According to r2SCAN+rVV10, a-Si-Ca-O (cation ratio Si:Ca = 80:20) (remark: a learned potential made the glass) has a density of 2.429 g/cm³, a Young modulus of 61.334 GPa, a mean number of nearest neighbours around a cation of 4.379, a mean nearest-neighbour bond distance of 1.832 Å and a formation energy E_f of -3.042 eV per atom.